Simulation summary

At the r2SCAN level, SrGe(PO4)2 (C2/c) (at 300 K) shows an a-axis lattice thermal conductivity of 2.3 W/m·K, a lattice thermal conductivity along [010] of 4.8 W/m·K and a κL along c of 2.8 W/m·K.

According to r2SCAN, AgY3O6 (P-1, triclinic) (evaluated at temperature T = 600 K) has a phonon frequency below which 50% of the heat is carried for a grain size of 100 nm of 86 1/cm and a phonon frequency below which 90% of the heat is carried for a grain size of 100 nm of 288 1/cm.